DFT results

With r2SCAN shifted to the HSE06 gap, we obtain for Ho2Te4O11 in C2/c (remark: 4f levels left out) an onset of direct absorption at 1 per μm of 4.73 eV, a theoretical onset above band gap of 0.11 eV, an onset of direct absorption at 10 per μm of 4.85 eV, a direct absorption at 589 nm of 0.00 per μm and an efficiency of an ideal solar cell 0.5 μm thick by direct absorption of 0.0 %.
Calculations on rhombohedral Cd2KIO6 in R3 with r2SCAN shifted to the HSE06 gap yield an onset of direct absorption at 1 per μm of 3.78 eV, a theoretical onset above band gap of 0.85 eV, an onset of direct absorption at 10 per μm of 4.37 eV, a direct absorption at 589 nm of 0.00 per μm and an efficiency of an ideal solar cell 0.5 μm thick by direct absorption of 0.8 %.
With r2SCAN shifted to the HSE06 gap, we obtain for monoclinic HfPN3 in C2/c an onset of direct absorption at 1 per μm of 4.08 eV, a theoretical onset above band gap of 0.54 eV, an onset of direct absorption at 10 per μm of 4.37 eV, a direct absorption at 589 nm of 0.00 per μm and an efficiency of an ideal solar cell 0.5 μm thick by direct absorption of 0.0 %.
With r2SCAN shifted to the HSE06 gap, we obtain for Rb2Pt(CO3)2 in C2/m an onset of direct absorption at 1 per μm of 4.73 eV, a theoretical onset above band gap of 1.56 eV, an onset of direct absorption at 10 per μm of 6.05 eV, a direct absorption at 589 nm of 0.00 per μm and an efficiency of an ideal solar cell 0.5 μm thick by direct absorption of 0.2 %.